When VAl3O6 (R3, rhombohedral) (+1% biaxial strain in the (0001) plane) is calculated with PBE, the magnetization M is 0.2 μ_B/atom.

We ran PW91 on Fe4Co3 (R-3m, rhombohedral) and found that its magnetization M is 2.1 μ_B/atom.